| crystal | case | functional | remark | oxygen-17 quadrupolar coupling C_Q [MHz] |
|---|---|---|---|---|
| non-crystalline InGaZnO4 | O atom (bonded to 1 In and 3 Zn; 2.32 Å from the defect) at an O vacancy holding one H (charge -1; as H on metal; the missing O was bonded to 1 In and 3 Zn; nearest metals In at 1.4 Å, Zn at 2.2 Å, Zn at 2.4 Å, Zn at 3.0 Å and In at 3.2 Å) | LAK on r2SCAN geometries | such values missed their lab check; a learned potential made the glass; metals trap two of the electrons, and in HSE06 such forms are almost never as stable as charge +1; includes a lasting rearrangement of the glass | -2.38 |